formula & space group & case & method & remark & result \\
\hline
a Si dangling bond (backed by two O and one Si) near the interface of SiO2 on Si(110) & - & 1.4 Å into the amorphous SiO2 from interface 1 & HISS & one site in one model; one charge is only metastable; the same calculation in HSE06 missed its lab check & 0/-1 CTL with respect to the VBM of Si 1.91 eV \\
alpha-cristobalite SiO2 (101) surface, single silanol coverage 4.9 /nm² & - & reaction O-H* + MoOCl4 → O-MoOCl3* + HCl (first ligand exchange), in-plane supercell area 1.63 nm² & transition-state theory on HSE06-D3(BJ)//r²SCAN+rVV10 & r2SCAN+rVV10 missed its lab check on barriers; the products lie above the transition state & log rate (base 10, s⁻¹ per free site) with the gas at 1 Torr as the initial state, at 400 °C 4.2; log10[k(100 °C)/s⁻¹], starting from the adsorbed state 7.0; log10[k(200 °C)/s⁻¹], starting from the adsorbed state 8.2; log10[k(300 °C)/s⁻¹], starting from the adsorbed state 9.1; log10[k(400 °C)/s⁻¹], starting from the adsorbed state 9.7 \\
wurtzite AlN & - & H–C defect pair (H_i–C_N), charge 0, atom: Al with 3 N at 1.89 to 1.90 Å and 1 C at 1.94 Å, 1.9 Å from the defect & r²SCAN ΔSCF & such values missed their lab check, which had only other elements & Al 2p core-level binding energy shift from the defect-free crystal 0.10 eV; initial-state term of ΔE_B(Al 2p) (defective minus perfect crystal) 0.16 eV; core-hole screening component of the aluminum 2p XPS chemical shift vs. the defect-free crystal -0.06 eV \\
Si & Fd-3m & cleavage through a sheet of Te on Si sites in the (111) plane, 1.95 Te per nm² or 1 per 4 primitive cells of the plane, neutral cell, cut between atomic planes 2.36 Å apart & PBEsol on rescaled r²SCAN geometries & not checked against measurements; may depend on the slab's thickness; less certain, as the guest may lift the face's reconstruction & change in relaxed cleavage energy per tellurium atom (energy of segregation from the crystal to the cleaved surface, negative means embrittlement) -2.49 eV; relative change in relaxed cleavage energy compared with the pristine crystal -27.5 %; relaxed work of separation W_sep (both surfaces combined) 2.06 J/m^2 \\
polycrystalline fcc Cu metallization line with a 1 nm insulating liner & - & aspect ratio 2, 295 K, diffuse walls, grain length = line width & LAK + a Boltzmann-Landauer line model & not checked against measurements; some of the line model's inputs missed their lab checks; the grain boundaries' resistance may not be converged; the grain boundaries' resistance may depend on the cell & per-length wire resistance in a 8 nm wide trench 1410 Ω/μm; per-length wire resistance in a 10 nm wide trench 664 Ω/μm; per-length wire resistance in a 15 nm wide trench 186 Ω/μm; per-length wire resistance in a 20 nm wide trench 79.5 Ω/μm; per-length wire resistance in a 50 nm wide trench 6.75 Ω/μm; per-length wire resistance in a 12 nm wide trench 369 Ω/μm \\
clean W(110) surface & - & inhibitor layer of butylamine (bound by BuNH2 → C4H10N* + ½ H2), in-plane cell area 1.48 nm² & optB88-vdW//r²SCAN+rVV10 & r2SCAN+rVV10 missed its lab check on layers' densities and losses; this form may be reached only by further steps & full-layer coverage, until sites run out or further molecules gain over 1.1 eV less than the first 6.1 molecules per nm² \\
hydroxylated (-111) surface of monoclinic HfO2 with 2.3 terminal OH/nm² and 2.3 bridging OH/nm² & - & band of the O-H stretch of hydrogen-bonded OH bonded to two Hf (one mode per cell) at the reacting site before the step O-H* + ZnEt2 → O-ZnEt* + C2H6, 1.3 nm² per periodic cell & rev-vdW-DF2 & not checked against measurements & integrated IR absorption intensity per cell, polarised along the surface normal 38 km/mol \\
aqueous-phase [MoO2(C2H3O3)(OH)(H2O)] & - & distorted octahedral, singlet, ligand bound by 1 alcohol OH and 1 carboxyl O, protonated at coordinated alcohol O; ligand, in any protonation state: glycolate & ωB97M-V/SMD//B3LYP-D4 with no outer waters & - & HOMO energy level (E_HOMO) -10.711 eV; E(LUMO) (may correspond to a diffuse state) -0.143 eV; continuum solvation energy -179.2 kJ mol⁻¹; electric dipole moment (μ) 14.86 D \\
Sn adatom on a free-standing 1H-MoSe2 monolayer containing a single top-layer Se vacancy & - & relaxed adsorption geometry, approach from above & r²SCAN+rVV10 & - & q_Bader(Sn) 0.39 e; Hirshfeld magnetic moment of Sn 0.23 μB; total spin moment of the cell 2 μB; shortest tin–molybdenum distance 2.97 Å \\
low-density non-crystalline InGaZnO4 (mass density 5.53 g/cm³) & - & O atom (bonded to 3 In and 1 Zn; to 2 In and 1 Zn without the defect; 3.92 Å from the defect) at an O vacancy holding one H (charge -1; as H on metal; the missing O was bonded to 3 In and 1 Ga; nearest metals Ga at 1.9 Å, In at 2.6 Å, In at 2.7 Å, In at 3.1 Å and Ga at 3.2 Å) & LAK on r²SCAN geometries & such values missed their lab check; a learned potential made the glass; metals trap two of the electrons, and in HSE06 such forms are almost never as stable as charge +1; includes a lasting rearrangement of the glass; the sign means little, as η is near 1 & ¹⁷O C_Q -2.38 MHz \\
Ca and Hf co-doped wurtzite Al0.67Sc0.33N (2.08% and 2.08% of cation sites, respectively) & - & σ = 0, single SQS configuration, Al30Sc16HfCaN48 & r²SCAN+rVV10 & - & (Z*_11 + Z*_22)/2 of Al, mean, with axis 3 along c 2.65 e; average cc component of the Born effective charge tensor of Al 2.76 e; (Z*_11 + Z*_22)/2 of Sc, mean, with axis 3 along c 3.00 e; average cc component of the Born effective charge tensor of Sc 3.27 e; (Z*_11 + Z*_22)/2 of Ca, mean, with axis 3 along c 2.13 e; average cc component of the Born effective charge tensor of Ca 2.10 e \\
C & Fd-3m, cubic & In at a substitutional site (InC) & DD-RSH-CAM & not converged with the cell's size; this method missed its lab check on levels & zero-phonon line (ZPL) for electron capture at q = 0 3.77 eV; Franck–Condon relaxation energy on electron trapping by the 0 charge state 0.16 eV; mean energy of the phonons coupled to electron capture by a center of charge 0 138 meV; lower limit on the Huang–Rhys factor for electron capture by a center of charge 0 1.1; classical CC-diagram barrier to nonradiative electron trapping by a defect of charge 0 20.70 eV; E_em (radiative e⁻ capture, initial charge 0) 3.61 eV \\
Ge-I & - & Zr at a substitutional site (ZrGe), charge state 0, optimized geometry with off-center Zr & r2SCAN & - & d(Zr–Ge) for the 3 closest Ge neighboring Zr or its starting site 2.57 Å; k_stretch(Zr–Ge) for the 3 nearest Ge neighbouring Zr or its starting site 9.5 eV/Å²; 4th shortest Zr···Ge contact distance among Ge atoms adjacent to Zr or to its initial position 2.90 Å; Zr–Ge stretching force constant for the 4th nearest Ge among the neighbors of Zr and of its initial site 2.9 eV/Å² \\
tetragonal TiSrO3 & I4/mcm, tetragonal & H–vacancy defect pair (H_i–v_Sr), charge -1, atom: O with 1 H at 0.97 Å, 2 Ti at 2.11 Å and 2 Sr at 2.78 to 2.80 Å, 1.0 Å from the defect & HSE06 ΔSCF on r²SCAN geometries & such values missed their lab check & O 1s XPS chemical shift vs. the equivalent site in the defect-free crystal 2.10 eV; O 1s core-level binding energy shift relative to the average over O sites in the perfect crystal 2.09 eV \\
amorphous mixed oxide of indium, gallium and zinc in the atomic proportions 4:1:1 & - & O atom (bonded to 2 In, 1 Ga and 1 Zn; 2.96 Å from the defect) at an O vacancy holding one H (charge +1; as H on metal; the missing O was bonded to 1 In and 2 Ga; nearest metals Ga at 1.8 Å, In at 2.3 Å, Ga at 2.7 Å, In at 3.6 Å and In at 3.6 Å) & r2SCAN & such values missed their lab check; a learned potential made the glass; the sign means little, as η is near 1 & ¹⁷O C_Q 2.25 MHz; EFG asymmetry parameter η 0.99 \\
(100)-oriented β-ZrF4 surface & - & reaction ZrH2* + 2 F* → Zr vacancy + ZrH2F2(g) at a top Zr atom (originally bonded to 6 F), 1.54 nm² slab cell & HSE06-D3(BJ)//r²SCAN+rVV10 & not checked against measurements & E_des(etch product) 3.29 eV \\